First-principles data

* InAlSnO5 (space group Pnnm): r2SCAN+rVV10 density ρ 4.97 g/cm³, E_compound − E_competing phases 126 meV atom⁻¹, E_coh per atom 5.27 eV atom⁻¹
* AuGaZrO4 (space group C2/c): r2SCAN density ρ 7.52 g/cm³, E_coh per atom 5.58 eV atom⁻¹
* LiMnOs3 (space group P2/c): r2SCAN density ρ 14.39 g/cm³, E_compound − E_competing phases 63 meV atom⁻¹, E_coh per atom 5.81 eV atom⁻¹, electronic DOS g(E_F) 0.46 per eV per atom
* AgCu2AsS4 (space group Pmn21): r2SCAN density ρ 4.67 g/cm³, E_compound − E_competing phases 21 meV atom⁻¹, E_coh per atom 3.41 eV atom⁻¹
* CaVSiO5 (space group P21/c): r2SCAN density ρ 3.66 g/cm³, E_compound − E_competing phases -6 meV atom⁻¹, E_coh per atom 6.26 eV atom⁻¹
* Sr2Co2N3 (space group Pmmm): r2SCAN density ρ 5.32 g/cm³, E_coh per atom 4.35 eV atom⁻¹, electronic DOS g(E_F) 0.277 per eV per atom
* ScInHfS5 (space group C2/c): r2SCAN+rVV10 density ρ 4.53 g/cm³, E_compound − E_competing phases 42 meV atom⁻¹, E_coh per atom 5.19 eV atom⁻¹
* SrRhCuGe2 (space group I-4m2): r2SCAN+rVV10 density ρ 7.11 g/cm³, E_coh per atom 4.55 eV atom⁻¹, electronic DOS g(E_F) 0.579 per eV per atom
* Nb3Tc (space group Fm-3m): r2SCAN density ρ 9.29 g/cm³, E_compound − E_competing phases 26 meV atom⁻¹, E_coh per atom 6.60 eV atom⁻¹, electronic DOS g(E_F) 0.67 per eV per atom
* SiAsS (space group P-1): r2SCAN+rVV10 density ρ 3.22 g/cm³, E_compound − E_competing phases 67 meV atom⁻¹, E_coh per atom 4.01 eV atom⁻¹
* CuRuO4 (space group Cmmm): r2SCAN+rVV10 density ρ 6.35 g/cm³, E_coh per atom 4.61 eV atom⁻¹, electronic DOS g(E_F) 0.11 per eV per atom
* CuGaCrO4 (space group Imma): r2SCAN+U density ρ 5.78 g/cm³, E_compound − E_competing phases 2 meV atom⁻¹
* Zr2TiO6 (space group P21/c): r2SCAN+rVV10 density ρ 5.40 g/cm³, E_compound − E_competing phases 15 meV atom⁻¹, E_coh per atom 7.42 eV atom⁻¹
* Fe5CoGe2 (space group Pn-3m): r2SCAN density ρ 8.52 g/cm³, E_compound − E_competing phases 50 meV atom⁻¹, E_coh per atom 4.53 eV atom⁻¹, electronic DOS g(E_F) 0.63 per eV per atom
* Ti3Mn3N (space group Fd-3m): r2SCAN density ρ 5.93 g/cm³, E_coh per atom 4.74 eV atom⁻¹, electronic DOS g(E_F) 0.792 per eV per atom
* Ba3HfSe5 (space group C2/c): r2SCAN density ρ 5.72 g/cm³, E_compound − E_competing phases 62 meV atom⁻¹, E_coh per atom 4.87 eV atom⁻¹